Computed values

r2SCAN+rVV10 gives KEuBr$_3$ (R$\bar{3}$, rhombohedral) a m(Eu) of 6.90 Bohr magnetons.
r2SCAN+rVV10 shifted to the HSE06 gap gives IrTe$_2$Br (R3m, rhombohedral) a real part of the refractive index at 589 nm with the electric field perpendicular to c of 4.50 and a refractive index n$_c$ at 589 nm of 5.03.
r2SCAN predicts that Sr$_2$RhZn$_2$ (C2/m, monoclinic) has a bulk modulus of 39 GPa.
r2SCAN gives FrPO$_2$N$_2$H$_4$ (P4$_3$2$_1$2, tetragonal) an avg. Bader vol. (Fr) of 38.6 Å3, an avg. Bader vol. (P) of 3.2 Å3, an avg. Bader vol. (O) of 18.7 Å3, an avg. Bader vol. (N) of 17.1 Å3 and an avg. Bader vol. (H) of 3.4 Å3.
r2SCAN gives Ag$_3$PtRh$_3$O$_8$ (C2/m, monoclinic) an electron occupation of the 2p subshell per oxygen atom of 4.9 and a VBM-referenced center of mass of the occupied O 2p partial DOS of -4.95 eV.
r2SCAN predicts that ScRhO$_3$ (P2$_1$/c, monoclinic) has a pressure derivative of the band gap of 13.4 meV/GPa, a computed dE_g/d ln V of -2.82 eV, a computed change in the smallest direct energy gap per unit volumetric strain of -2.96 eV and a bulk modulus under hydrostatic loading of 211 GPa.
r2SCAN+U predicts that CoCrO$_4$·H$_2$O (C2/c, monoclinic) has a NN O–H separation of 0.99 Å, a NN Cr–O separation of 1.63 Å and a NN Co–O separation of 2.00 Å.
r2SCAN gives Hf3RhO (Cmcm) an unscreened free-electron (Drude) plasma energy of 3.60 eV, a minimum unscreened ħω_p over polarizations of 2.76 eV, a lowest plasmon energy of 14.48 eV, a solar absorptance α$_s$ (opaque) of 45 %, a T$_{vis}$ of a 10 nm film of 28 % and a hyperbolic window width of 0.00 eV.
r2SCAN+rVV10 gives NaCe$_3$Se$_4$ (Pm$\bar{3}$m, cubic) a V/N of 27 Å³ per atom.
r2SCAN gives ZrWGe (Pnma) an avg. Bader vol. (Zr) of 14.3 Å3, an avg. Bader vol. (W) of 19.2 Å3 and an avg. Bader vol. (Ge) of 18.9 Å3.
r2SCAN predicts that Sc$_3$CoSn$_3$ (C2/m, monoclinic) has an EFG tensor eigenvalue V$_{zz}$ for Co of -1.67 ×10²¹ V/m², a η$_Q$(Co) of 0.89, a magnitude of C$_Q$(Co) of 17.0 MHz and a Co NQR frequency ν$_{NQR}$ (highest line) of 3.32 MHz.
r2SCAN+rVV10 gives La$_2$MgCoSb (P4/mmm, tetragonal) a DOS at the Fermi level of 0.42 per eV per atom.